Li7TaO6 in R3, Re substituting for Ta, 1 in 4
functional: PBEsol+SOC
remark: doubtful: the moment doesn't fit the electron count, so bands are partly filled on this k-mesh
net spin moment of the cell: 1.619 μB
largest spin moment on one atom: 1.096 μB
largest orbital moment on one atom, in size: 0.206 μB

Ca3Lu4O9 in R3, neutral Lu interstitial, 32-atom cell
functional: DFT-PBEsol
remark: doubtful
net spin moment of the cell: 0.125 μB
largest spin moment on one atom: 0.019 μB

trigonal HfZr$_{2}$SnS$_{8}$ in P3m1, Sb$_{\mathrm{S}}$ center (site 1 of 8), on 1 of 24 sublattice sites
functional: DFT (LDA)
remark: doubtful: the moment doesn't fit the electron count, so bands are partly filled on this k-mesh
net spin moment of the cell: 0.750 μB
largest spin moment on one atom: 0.116 μB

L12 Pd$_{3}$Sn, Rh$_{\mathrm{Sn}}$ center, on 1 of 8 sublattice sites
functional: DFT-HSE06
remark: doubtful
net spin moment of the cell: 0.000 μB
largest spin moment on one atom: 0.018 μB

MgCu2SiSe4 in Pmn21, Sb substituting for Se (site 1 of 3), 1 in 16
functional: DFT-r2SCAN
net spin moment of the cell: 0.941 μB
largest spin moment on one atom: 0.159 μB

orthorhombic LaCuO$_{3}$ in Ama2, Hf$_{\mathrm{La}}$ center, on 1 of 6 sublattice sites
functional: PBEsol+U
net spin moment of the cell: 1 μB
largest spin moment on one atom: 0.342 μB

quadruple perovskite CaCu3Mn4O12 in Im-3, Fe substituting for Mn, 12.5% Fe
functional: mBEEF
remark: doubtful: the run may have ended in a false, metastable or unconverged electronic or spin state
net spin moment of the cell: 27 μB
largest spin moment on one atom: 2.890 μB

CsTe in Pbam, Ba substituting for Cs, 6.25% Ba
functional: DFT-PBEsol
remark: doubtful
net spin moment of the cell: 0.456 μB
largest spin moment on one atom: 0.032 μB

FeAg2CuO4 in P2/m, neutral O interstitial, 32-atom cell
functional: N12
remark: doubtful: the moment doesn't fit the electron count, so bands are partly filled on this k-mesh
net spin moment of the cell: 8.521 μB
largest spin moment on one atom: 3.655 μB

ilmenite-type LiNbO3 in R-3, Te substituting for Nb, 1 in 8
functional: DFT-r2SCAN
net spin moment of the cell: 1 μB
largest spin moment on one atom: 0.142 μB

rhombohedral cadmium(II) selenide in R3m, neutral V$_{\mathrm{Cd}}$ center (site 3 of 3), periodic cell with 24 atoms
functional: BLYP+D3(BJ)
remark: doubtful: the moment doesn't fit the electron count, so bands are partly filled on this k-mesh
net spin moment of the cell: 0.873 μB
largest spin moment on one atom: 0.182 μB

monoclinic Ba$_{2}$UCu$_{2}$Se$_{5}$ in C2/m, P$_{\mathrm{Se}}$ center (site 3 of 3), on 1 of 15 sublattice sites
functional: DFT-r2SCAN
net spin moment of the cell: 5 μB
largest spin moment on one atom: 2.050 μB